Task: estimate the r2SCAN with HSE06 band edges result for substitutional fluorine on the sulfur site (F_S) in hexagonal CuLa3GeS7 (space group #173) (6c site at fractional coordinates (0.11, 0.59, 0.73), growth optimized for forming this defect).
Answer: defect formation energy at mid-gap 1.39 eV

Q: What does r2SCAN+U give for 9R-barium manganese trioxide?
A: The minimum manganese–oxygen bond distance d_min is 1.89 angstrom and the minimum barium–oxygen bond distance d_min is 2.84 angstrom.

Q: What does r2SCAN+rVV10 with HSE06 band edges give for a native chlorine interstitial (Cl_i) in cubic Ca3AsCl3 (space group #221) (remark: further charges may be stable)?
A: The zero-phonon line energy E_ZPL for capture of an electron by the defect with charge 0 is 2.33 eV, the reorganization energy for electron capture by the q = 0 defect is 0.66 eV, the avg. phonon energy (e⁻ capture at q = 0) is 27 meV, the lower bound on the HR factor for electron capture at charge 0 is 24.4, the classical nonradiative multiphonon (NMP) barrier for electron capture in charge state 0 is 1.05 eV and the E_em (radiative e⁻ capture, initial charge 0) is 1.66 eV.

Task: estimate the r2SCAN+rVV10 with HSE06 band edges result for antisite sulfur on the antimony sublattice (S_Sb) in triclinic RbSbS2 (space group #2) (on the 2i (0.31, 0.42, 0.85) site).
Answer: acceptor ionization energy (−/0) 1.08 eV and E_CBM - E(−/0) 1.62 eV

Task: estimate the r2SCAN+rVV10 with HSE06 band edges result for an interstitial hydrogen atom (H_i) in monoclinic SnTiO3 (space group #11) (remark: further charges may be stable).
Answer: zero-phonon energy for hole capture at a centre of charge 0 2.16 eV, Franck-Condon shift d_FC for capture of a hole by a center of charge 0 0.75 eV, average vibrational quantum for hole capture by a center of charge 0 76 meV, lower-bound estimate of the Huang–Rhys parameter S for hole trapping in charge state 0 9.9, classical hole capture barrier (q = 0) 0.66 eV and free-to-bound emission peak (radiative hole capture, initial q = 0) 1.41 eV

Task: estimate the r2SCAN+rVV10 result for the (110) facet of orthorhombic In2Te2S (space group #44) (Te termination above In).
Answer: vertical relaxation of surface tellurium (negative towards the centre of the slab) 0.21 angstrom

Q: What does r2SCAN+rVV10 with HSE06 band edges give for an indium vacancy (V_In) in triclinic In2ZnSe2S2 (space group #1) (Wyck. 1a, frac. coords. 0.5 0.49 0.0)?
A: The zero-phonon energy for hole capture at a centre of charge 0 is 1.41 eV and the Franck-Condon shift d_FC for capture of a hole by a center of charge 0 is 1.16 eV.

Q: What does r²SCAN give for the (100) surface of Ni2TiSn (space group Fm-3m) (ending in TiSn over 2 Ni and, on the other side, ending in 2 Ni over TiSn)?
A: The average surface energy is 2.03 J m-2 and the mean surface stress (f_xx + f_yy)/2 (tension positive) is 2.4 N/m.